At the hybrid DFT (HSE06) level, LaPtSiGe (space group Amm2) shows an isotropic aggregate VP of 4.746 km/s, a transverse elastic wave velocity in the polycrystal of 2.626 km/s and a ΘD (elastic) of 319.7 K.
At the HISS level, Rb3NbSeSTe2 (space group Cm) shows an isotropic aggregate VP of 2.304 km/s, a transverse elastic wave velocity in the polycrystal of 1.187 km/s and a ΘD (elastic) of 115.8 K.
According to PET-OMat-S (machine-learned potential), In2Ga2Al2PN5 (space group C2) has an isotropic aggregate VP of 6.621 km/s, a transverse elastic wave velocity in the polycrystal of 3.697 km/s and a ΘD (elastic) of 508.4 K.
At the SevenNet-l3i5+D3(BJ) (machine-learned potential) level, half-Heusler TiIrAs (space group F-43m) shows an isotropic aggregate VP of 4.583 km/s, a transverse elastic wave velocity in the polycrystal of 1.848 km/s and a ΘD (elastic) of 241.6 K.
At the MACE-MPA-0 (machine-learned potential) level, HfMnIrRh (space group F-43m) shows an isotropic aggregate VP of 4.438 km/s, a transverse elastic wave velocity in the polycrystal of 1.890 km/s and a ΘD (elastic) of 253.3 K.
At the DFT (r2SCAN) level, Al3BAsP3 (space group Cm) shows an isotropic aggregate VP of 7.885 km/s, a transverse elastic wave velocity in the polycrystal of 4.614 km/s and a ΘD (elastic) of 573.9 K.
At the PET-OMat-S+D3(BJ) (machine-learned potential) level, Ge6SnSi3C6 (space group Pm) shows an isotropic aggregate VP of 7.210 km/s, a transverse elastic wave velocity in the polycrystal of 4.366 km/s and a ΘD (elastic) of 595.6 K.
According to DFT (PBEsol), Mn3Fe4Co2Ni (space group Pmmm) (remark: doubtful) has an isotropic aggregate VP of 6.424 km/s, a transverse elastic wave velocity in the polycrystal of 3.919 km/s and a ΘD (elastic) of 590.9 K.
At the DFT (PBEsol) level, Ti4PdS8 (space group I-4m2) shows an isotropic aggregate VP of 5.312 km/s, a transverse elastic wave velocity in the polycrystal of 2.397 km/s and a ΘD (elastic) of 303.7 K.
At the DFT (PBEsol) level, Pt3Ni7 (space group C2/m) shows an isotropic aggregate VP of 5.223 km/s, a transverse elastic wave velocity in the polycrystal of 2.717 km/s and a ΘD (elastic) of 396.3 K.
At the DFT (PBEsol) level, TiRhP (space group F-43m) shows an isotropic aggregate VP of 6.484 km/s, a transverse elastic wave velocity in the polycrystal of 3.145 km/s and a ΘD (elastic) of 423.2 K.
At the MACE-MPA-0 (machine-learned potential) level, NaCl-type tin telluride shows an isotropic aggregate VP of 3.235 km/s, a transverse elastic wave velocity in the polycrystal of 1.822 km/s and a ΘD (elastic) of 188.7 K. Experiment gives it a longitudinal speed of sound of 3250 m/s (ultrasonic pulse echo), a transverse speed of sound of 1750 m/s (ultrasonic pulse echo) and a Debye temperature of 130 K (calorimetric, specific heat).